r2SCAN+rVV10 run on hydroxylated (101) surface of α-cristobalite SiO2, 4.9 OH nm⁻², all single silanols, reaction O-SiMe2(NMe2)* + H2O → O-SiMe(NMe2)(OH)* + CH4 (co-reactant's ligand exchange; following O-H* + SiMe2(NMe2)2 → O-SiMe2(NMe2)* + HNMe2; the grafted Si is bonded to one O of the surface), in-plane supercell area 1.63 nm² (remark: this method missed its lab check on barriers; a higher saddle may lie on the way) finished: activation barrier relative to the adsorbed state = 2.34 eV, E_TS − E(separated reactants) = 1.59 eV, energy barrier of the reverse surface reaction, from adsorbed products = 2.85 eV
HSE06-D3(BJ)//r2SCAN+rVV10 run on H-terminated Si(001)-(2×1) under −3.0% in-plane strain, reaction PH3(g) + H* → PH2* + H2(g) (exchange with a surface group; the two bonds swap partners) at a surface Si atom, in-plane supercell area 2.22 nm² (remark: not checked against measurements) finished: activation barrier relative to the adsorbed state = 2.12 eV, E_TS − E(separated reactants) = 1.85 eV, energy barrier of the reverse surface reaction, from adsorbed products = 2.24 eV, overall activation energy, largest rise from any state to a later one, with desorption included = 2.12 eV